ωB97M-V with measured sublimation enthalpies and rev-vdW-DF2's formation energy of the solid gives the reaction Ni(dmap)2(g) + 2 SiH3Cl(g) → NiSi(s) + 2 CH3N(CH3)CH2C(CH3)O(g) + SiCl2(g) + 4 H2(g) (dmap: 1-dimethylamino-2-propoxide) (remark: this method missed its lab check) an enthalpy of reaction at 298 K of 0.87 eV.
CCSD(T) with measured sublimation enthalpies gives the reaction Rh(cod)Cp(g) + 1/2 CH3CH(CH3)OH(g) → Rh(s) + cod(g) + CpH(g) + 1/2 CH3C(CH3)O(g) (cod: 1,5-cyclooctadiene) an enthalpy of reaction at 298 K of 0.66 eV.
ωB97M-V with measured sublimation enthalpies predicts that the reaction Ni(Me-amd)2(g) + 2 Al(CH3)3(g) → Ni(s) + 2 Al(Me-amd)(CH3)2(g) + 1/3 C2H2(g) + 4/3 CH4(g) (Me-amd: N,N'-dimethylacetamidinate) (remark: this method missed its lab check) has an enthalpy of reaction at 298 K of -4.12 eV.
ωB97M-V with measured sublimation enthalpies gives RuCl4(g) + 4/3 SiH3CH3(g) → Ru(s) + 4/3 SiCl3CH3(g) + 2 H2(g) (remark: this method missed its lab check) an enthalpy of reaction at 298 K of -6.57 eV.
ωB97M-V with measured sublimation enthalpies and rev-vdW-DF2's formation energy of the solid gives the reaction 3 MoF6(g) + 7 SiH3CH3(g) → Mo3Si(s) + 6 SiF3CH3(g) + 10 H2(g) + CH4(g) (remark: this method missed its lab check) an enthalpy of reaction at 298 K of -29.14 eV.
ωB97M(2) with measured sublimation enthalpies gives the reaction IrCp(CO)2(g) + 10 HCOOH(g) → Ir(s) + 17 CO(g) + 15/2 H2(g) + 5 H2O(g) (remark: the same calculation in ωB97M-V missed its lab check) an enthalpy of reaction at 298 K of 9.94 eV.
CCSD(T) with measured sublimation enthalpies predicts that the molybdenum growth reaction MoF$_{5}$(gas) + 5/6 B$_{2}$H$_{6}$(gas) → Mo(solid) + 5/3 BF$_{3}$(gas) + 5/2 H$_{2}$(gas) has an enthalpy of reaction at 298 K of -6.74 eV.
ωB97M(2) with measured sublimation enthalpies and rev-vdW-DF2's formation energy of the solid predicts that the reaction TiI4(g) + 4 SiHCl3(g) + 2 H2(g) → TiSi2(s) + 2 SiCl4(g) + 4 HCl(g) + 4 HI(g) (remark: the same calculation in ωB97M-V missed its lab check) has an enthalpy of reaction at 298 K of 5.38 eV.
ωB97M(2) with measured sublimation enthalpies and rev-vdW-DF2's formation energy of the solid predicts that the reaction Ni(iPr-amd)2(g) + 4 SiH3Cl(g) → NiSi2(s) + 2 CH3CH(CH3)NCCH2(g) + 2 SiCl2(g) + 2 CH3CN(g) + C2H2(g) + 10 H2(g) (iPr-amd: N,N'-diisopropylacetamidinate) (remark: the same calculation in ωB97M-V missed its lab check) has an enthalpy of reaction at 298 K of 9.25 eV.
ωB97M(2) with measured sublimation enthalpies and rev-vdW-DF2's formation energy of the solid predicts that the reaction Ti(N(CH3)2)2Cl2(g) + 11/3 Al(C2H5)3(g) → Al3Ti(s) + 2/3 AlCl3(g) + 2 CH3NCH2(g) + 11 C2H4(g) + 13/2 H2(g) (remark: the same calculation in ωB97M-V missed its lab check) has an enthalpy of reaction at 298 K of 11.02 eV.
ωB97M-V with measured sublimation enthalpies and rev-vdW-DF2's formation energy of the solid predicts that the reaction 2 Ni(iPr-dad)2(g) + 2 SiHCl3(g) → Ni2Si(s) + 2 iPr-dad(g) + SiCl4(g) + 2 CH3CHCH2(g) + 2 CH2CCH2(g) + 4 HCN(g) + 4 H2(g) + 2 HCl(g) (iPr-dad: 1,4-diisopropyl-1,4-diazabutadiene) (remark: this method missed its lab check) has an enthalpy of reaction at 298 K of 9.81 eV.
ωB97M(2) with measured sublimation enthalpies and rev-vdW-DF2's formation energy of the solid gives the reaction Ru(Me-amd)2(CO)2(g) + SiCl4(g) → RuSi(s) + 2 CH3NCCH2(g) + 1/4 C2H4(g) + 3/2 HCN(g) + 2 CO(g) + 4 HCl(g) + 1/2 NH3(g) (Me-amd: N,N'-dimethylacetamidinate) (remark: the same calculation in ωB97M-V missed its lab check) an enthalpy of reaction at 298 K of 8.48 eV.